| Compound | Space group | System | measured | Method | Theoretical band gap [eV] |
|---|---|---|---|---|---|
| ordered MoReS1.5Te2.5 | P3m1 | at 0.5 GPa | - | HSE03 | 0.00 |
| U3Si | Pm-3m | - | U3Si (phase not stated): band gap 0 eV (metallic, no gap) | r²SCAN+SOC | 0.00 |
| ScVIr6 | P4/mmm | +2.25% shear strain between [100] and [001] | - | r2SCAN | 0.00 |
| ordered Cu2Si0.5Ge0.5Te3 | Cm | -1.6% biaxial strain in the (100) plane | - | r²SCAN+SOC | 0.00 |
| In4Ga2P5As | P3m1 | +4.5% uniaxial strain along [1-100], other dimensions held | - | r²SCANh | 0.71 |
| InSbSe4 | C2/m | - | - | PBEsol | 0.00 |
| TiNb5C3 | R3 | - | - | vdW-DF2 | 0.00 |
| BaRhO6Br | P312 | on the lattice of BaRhO6I | - | LAK | 0.90 |